First-principles data

compound & symmetry & theory & result \\
\hline
orthorhombic GaVSe3 & #62 & r²SCAN & EFG Vzz (Ga) 1.07 ×10²¹ V/m²; (Vxx − Vyy)/Vzz at the Ga site 0.42; magnitude of CQ(Ga) 4.41 MHz; highest ν_NQR(Ga) 2.27 MHz; EFG Vzz (V) -7.01 ×10²¹ V/m²; (Vxx − Vyy)/Vzz at the V site 0.24 \\
tetragonal BaSr2LaPt & #123 & r²SCAN & EFG Vzz (Ba) 1.23 ×10²¹ V/m²; (Vxx − Vyy)/Vzz at the Ba site 0.00; magnitude of CQ(Ba) 7.02 MHz; highest ν_NQR(Ba) 3.51 MHz; EFG Vzz (Sr) -10.1 ×10²¹ V/m²; (Vxx − Vyy)/Vzz at the Sr site 0.13 \\
Hf2ZrCu4Ge4 & Immm & r²SCAN & EFG Vzz (Hf) 5.96 ×10²¹ V/m²; (Vxx − Vyy)/Vzz at the Hf site 0.64; magnitude of CQ(Hf) 486 MHz; highest ν_NQR(Hf) 99.6 MHz; EFG Vzz (Zr) -2.00 ×10²¹ V/m²; (Vxx − Vyy)/Vzz at the Zr site 0.42 \\
monoclinic BiGaSnO5 & #15 & r²SCAN & EFG Vzz (Bi) 42.4 ×10²¹ V/m²; (Vxx − Vyy)/Vzz at the Bi site 0.68; magnitude of CQ(Bi) 433 MHz; highest ν_NQR(Bi) 69.4 MHz; EFG Vzz (Ga) 3.10 ×10²¹ V/m²; (Vxx − Vyy)/Vzz at the Ga site 0.29 \\
ZnMnTeO6 & P-31c & r2SCAN+U & EFG Vzz (Zn) -0.50 ×10²¹ V/m²; (Vxx − Vyy)/Vzz at the Zn site 0.02; magnitude of CQ(Zn) 1.47 MHz; highest ν_NQR(Zn) 0.440 MHz; EFG Vzz (Mn) 0.62 ×10²¹ V/m²; (Vxx − Vyy)/Vzz at the Mn site 0.03 \\
orthorhombic LaGeBi & #63 & r2SCAN+rVV10 & EFG Vzz (La) -3.92 ×10²¹ V/m²; (Vxx − Vyy)/Vzz at the La site 0.05; magnitude of CQ(La) 19.5 MHz; highest ν_NQR(La) 4.19 MHz; EFG Vzz (Ge) -10.5 ×10²¹ V/m²; (Vxx − Vyy)/Vzz at the Ge site 0.18 \\
triclinic CuAuSn3 & #2 & r²SCAN & EFG Vzz (Cu) 1.26 ×10²¹ V/m²; (Vxx − Vyy)/Vzz at the Cu site 0.89; magnitude of CQ(Cu) 6.71 MHz; highest ν_NQR(Cu) 3.77 MHz \\
monoclinic ZrVO4 & #13 & r2SCAN+U & EFG Vzz (Zr) -7.09 ×10²¹ V/m²; (Vxx − Vyy)/Vzz at the Zr site 0.61; magnitude of CQ(Zr) 30.2 MHz; highest ν_NQR(Zr) 8.50 MHz; EFG Vzz (V) 4.85 ×10²¹ V/m²; (Vxx − Vyy)/Vzz at the V site 0.48 \\
Rb3Cu2ZnF9 & C2 & r2SCAN+U & EFG Vzz (Cu) -23.5 ×10²¹ V/m²; (Vxx − Vyy)/Vzz at the Cu site 0.62; magnitude of CQ(Cu) 125 MHz; highest ν_NQR(Cu) 66.5 MHz; EFG Vzz (Zn) -0.81 ×10²¹ V/m²; (Vxx − Vyy)/Vzz at the Zn site 0.62 \\
monoclinic Na3MnCr2Se6 & #12 & r²SCAN & EFG Vzz (Mn) -2.23 ×10²¹ V/m²; (Vxx − Vyy)/Vzz at the Mn site 0.36; magnitude of CQ(Mn) 17.8 MHz; highest ν_NQR(Mn) 5.20 MHz; EFG Vzz (Cr) 0.88 ×10²¹ V/m²; (Vxx − Vyy)/Vzz at the Cr site 0.59 \\
IrInGa2 & Cmcm & r²SCAN & EFG Vzz (In) -24.2 ×10²¹ V/m²; (Vxx − Vyy)/Vzz at the In site 0.88; magnitude of CQ(In) 451 MHz; highest ν_NQR(In) 70.3 MHz; EFG Vzz (Ga) 5.54 ×10²¹ V/m²; (Vxx − Vyy)/Vzz at the Ga site 0.88 \\
tetragonal La2IrO5 & #87 & r²SCAN & EFG Vzz (La) -5.32 ×10²¹ V/m²; (Vxx − Vyy)/Vzz at the La site 0.48; magnitude of CQ(La) 26.5 MHz; highest ν_NQR(La) 5.55 MHz \\